Simulation summary

formula	symmetry	case	method	calculated band gap [eV]	experiment
Nb$_2$Mo$_3$	R-3m	under an applied pressure of 6 GPa	HSE06	0.00	-
BaSr$_3$S$_4$	Cmmm	-	r2SCAN0	4.25	-
AuSn$_2$	Pnnm	(010) biaxial strain, ε = +1.5%	TPSS	0.00	unstrained AuSn2 (Pbca): band gap = 0 eV (a metal, no gap)
BeMn$_3$Se$_4$	R3m	using the BeZn$_3$Se$_4$ cell parameters	LDA	0.00	-
Mg$_2$SSe	R-3m	(0001) plane strained biaxially by +1%, remaining dimensions unchanged	evGW0@r2SCAN	3.61	-
Sr$_2$PtSe	R-3m	using the Ba$_2$PtSe cell parameters	HSE12s	1.78	-
GaAlB$_3$N$_5$	R3m	(0001) plane strained biaxially by +1.5%, remaining dimensions unchanged	HSEsol	3.80	-
AgAl$_2$O$_3$Br	Cm	using the AgAl$_2$O$_3$I cell parameters	r²SCAN	1.49	-